Simulation summary

When TiTaMo<sub>2</sub> (space group P4mm) is calculated with MACE-MPA-0 (machine-learned potential), the volume per atom is 16.6 Å^3/atom.
When Sn3WO8 (space group Immm) is calculated with LAK (remark: doubtful: it includes the strain energy of another functional's geometry), the formation energy referenced to the P42/mnm phases of SnO<sub>2</sub> and WO<sub>2</sub> is 73.63 meV atom⁻¹.
When AlAg (space group P3m1) (on the lattice of AlCu) is calculated with DFT (PBE), the calculated VBM–CBM gap is 0.00 eV.
We ran MS2 on TiSiC2 (space group P3m1) (remark: doubtful) and found that its conduction-band effective mass is 0.31 m0.
When alpha-Sn (space group Fd-3m) is calculated with DFT (PBE), the DOS near E<sub>F</sub> (about ±0.4 eV) is 0.105 states/eV per atom.
We ran GFN1-xTB (tight binding) on NiSi2 (space group Fm-3m) (-2.25% uniaxial strain along [001], other dimensions held) and found that its strain energy E<sub>s</sub> is 2.626 meV atom⁻¹ and its uniaxial stress σ (positive in tension) is -2.632 GPa.
We ran DFT-LDA on YScN2 (space group P-4m2) (remark: without LO-TO splitting) and found that its ω<sub>max</sub>(Γ) is 596 cm-1.
When TiMoN<sub>2</sub> (space group Imm2) (-0.8% biaxial strain in the (001) plane) is calculated with r2SCAN meta-GGA, the longest Ti bond length in the first coordination shell is 2.167 Å and the out-of-plane strain normal to (001) is 0.368 %.